r2SCAN+rVV10//rev-vdW-DF2 predicts that the reaction Si2H6* + Cl* → SiH3SiH2* + HCl* on Co/Si-terminated CoSi(100) precovered with 8.5 Cl per nm² (1.17 nm² cell) (remark: not checked against measurements; the surface itself rearranges; it may split as it lands; the layer rearranges into a higher form than its reference, and a lower one may exist; the slab's lower magnetic state isn't used) has a reaction energy at infinite separation of the adsorbed species of -0.03 eV.
r2SCAN+rVV10 predicts that Al_ad on the S-terminated surface of free-standing monolayer MoSSe (Janus 2H) has a stable defect charge q (EF = midgap) of 1 e.
HSE06 hybrid DFT predicts that Fe on Ga's site next to interstitial H in β-Ga2O3 [C2/m] (charge 0, spin 2, on the Ga site with 6 O at a mean 2.00 Å, about C1 symmetry, nucleus: O with 2 Ga at 1.81 to 1.82 Å and 1 Fe at 1.99 Å, 1.99 Å from the atom with the most spin) has a ¹⁷O HFC principal value Aii (lowest in magnitude) of -10.6 MHz, a principal component of A(¹⁷O) with the second-largest magnitude of -12.1 MHz, a principal component of A(¹⁷O) with the largest absolute value of -14.5 MHz and a core spin-polarisation contribution to A_iso(¹⁷O) of 1.28 MHz.
transition-state theory on r2SCAN on r2SCAN+rVV10 geometries gives one Kr atom in hydrogenated amorphous silicon (a-Si:H) containing 10% hydrogen (H12Si108 supercell) (remark: not checked against measurements; a learned potential made the glass; uncertain by an order of magnitude or more; a real film may be far more permeable; in some cells a lower path may be missing) a 5-cell median of log₁₀ permeability at 25 °C in the dilute limit, with permeability in mol·m/(m²·s·Pa) of -102.5, a 5-cell median of log₁₀ permeability at 200 °C in the dilute limit, with permeability in mol·m/(m²·s·Pa) of -70.0 and a 5-cell median of log₁₀ permeability at 400 °C in the dilute limit, with permeability in mol·m/(m²·s·Pa) of -53.5.
RPBE gives Re_6 cluster on the clean Ta-terminated θ-TaN(0001) surface (before reaction with the surface) (remark: the same calculation in r2SCAN+rVV10 missed its lab check; a larger cell may hold a lower, longer shape) a heaped or upright form energy, taken relative to the flat-lying form of 1.27 eV.
LAK with a full core hole on r2SCAN geometries predicts that an O atom (neighbours Zn at 1.91 Å (which has 3 O), Zn at 1.95 Å (4 O), Zn at 2.00 Å (4 O), Zn at 2.07 Å (5 O); 2.73 Å from the defect) at an O vacancy (charge 0; the missing O was bonded to 1 In and 3 Zn; nearest metals In at 1.9 Å, Zn at 2.0 Å, Zn at 2.5 Å, Zn at 2.6 Å and Zn at 3.3 Å) in indium zinc oxide (amorphous, 1 In per 2 Zn) (1 eV line broadening, absolute energy scale set by the measured peak of ZnO) (remark: such values missed their lab check; a learned potential made the glass; the structure isn't a minimum in HSE06; includes a lasting rearrangement of the glass) has an O K-edge XANES onset energy at σ = 0.25 Mb of 532.02 eV, a spectral centroid Ec of the oxygen K-edge absorption in the range 528 to 548 eV of 538.61 eV, an E_peak (O K-edge XAS, peak 1 of 3) of 533.5 eV, an O K-edge absorption peak energy (2nd of 3 peaks) of 535.1 eV and a photon energy at the 3rd of 3 O K-edge absorption maxima of 541.0 eV.
r2SCAN+rVV10 on rescaled r2SCAN geometries gives the bound Br–vacancy pair, with the vacancy on the Al site, in AlRh [Pm-3m] (Br with 8 Rh and 6 Al neighbors, including Al vacancy formation, chemical potentials from gaseous Br2 for Br and the pure element for Al) (remark: not checked against measurements) a dissolution energy neglecting zero-point vibrations of 5.62 eV and a solution energy including r2SCAN zero-point energy of 5.64 eV.
RPBE on rescaled r2SCAN geometries gives a free-standing (0001) nanofilm (thickness 0.66 nm) of TaSi2 [P6_222] (number of atomic layers: 3, T: 300 K, transport axis: [11-20]) (remark: not checked against measurements) a ballistic electrical conductance per unit width with a rigid -0.2 eV shift of the Fermi level of 6.81 G₀/nm, a ballistic electrical conductance per unit width with a rigid -0.1 eV shift of the Fermi level of 7.03 G₀/nm, a ballistic electrical conductance per unit width with a rigid +0.1 eV shift of the Fermi level of 5.46 G₀/nm and a ballistic electrical conductance per unit width with a rigid +0.2 eV shift of the Fermi level of 5.14 G₀/nm.
RPBE on rescaled rev-vdW-DF2 geometries predicts that migration of the N atom from a deeper site toward the Al-terminated (100) surface of RuAl (7 N* per cell, areal density 9.8 nm⁻², weakest-binding N emerging from its minimum-energy site ≤ 2.15 Å deep to its minimum-energy surface site, other N* staying adsorbed) (remark: not checked against measurements; not the effective barrier, as the route passes a lower minimum that would trap the atom) has an ETS − EIS without zero-point energy of 1.72 eV.
r2SCAN ΔSCF gives a vacancy–H defect pair (V_Mo–H_i) in 2H-MoS2 (2H polytype, at the measured lattice, charge -3, atom: Mo with 6 S at 2.35 to 2.41 Å, 3.2 Å from the defect) (remark: such values missed their lab check, which had only other elements) a final-state term of the Mo 3d CLS (referenced to the defect-free bulk) of -0.09 eV.
r2SCAN + T-matrix gives the Cu interstitial in rock-salt MgO (defect charge of +1) (remark: not checked against measurements; the defect's scattering is probably a little low; a charged defect's resonance can depend on the cell's size; rough, as an atom is too loosely held to be harmonic) a f_res,min from the phonon scattering phase shifts, sharp or broad resonance of 1.1 THz.
r2SCAN meta-GGA predicts that a single Ni interstitial in amorphous SiOₓ, x = 1.5 (charge state q = +1, lowest-energy site per supercell, averaged over supercells) (remark: the glass is a bond-switching model) has a N↑ − N↓ of 1 μ_B.
HSE06 hybrid DFT gives Mo substituting for In in ordered In0.25Al0.75As [P-43m] (ordered alloy) an emission linewidth at room temperature for electron capture by the +1 charge state of 0.25 eV.
RPBE on rescaled r2SCAN geometries gives a free-standing (112) nanofilm (thickness 1.09 nm) of NbP [I4_1md] (asymmetric slab of 10 atomic layers, ordered O adlayer of 3.4 atoms/nm² on the Nb-terminated top surface, T = 300 K, transport along [11-1]) (remark: not checked against measurements) a ballistic conductance per unit width of 2.23 G₀/nm, a ballistic conductance per unit cross-sectional area of 0.157 ×10¹⁵ S/m², a specific ballistic conductance (G/A) divided by its bulk value of 4.25 and a bulk-normalized conductivity (CRTA, same τ as bulk) of 2.22.
DFT (PBEsol) gives the band of the Si-O stretch of OH bonded to Si (mixed with the bend of OH bonded to Si; motion of the slab's own bonds; the lower in wavenumber of 2 such; 3 modes per cell) at the reacting site before the step Sn-O-H* + HfCl4 → Sn-O-HfCl3* + HCl (earlier: SnCl4 binds at O-H and loses Cl as HCl, then H2O replaces the grafted group's Cl with OH, releasing HCl (three times)) on α-cristobalite SiO2(101) surface with 4.9 single silanol groups per nm² (1.6 nm² supercell) (remark: not checked against measurements) an infrared band strength per cell for out-of-plane polarisation of 230 km/mol.
r2SCAN meta-GGA predicts that Ga diffusion by exchange with a vacancy in Nb4N3 [I4/mmm] (substitutional on the Nb site, paired with V_Nb) has a net Bader charge of the Ga atom in the transition state of 0.41 e, a m_Ga at the TS of 0 μ_B, a relaxation volume ΔV_rel at the transition state of 0.7 Å³, a d_min(Ga-N) at the TS of 2.19 angstrom and a d_min(Ga-Nb) at the TS of 2.62 angstrom.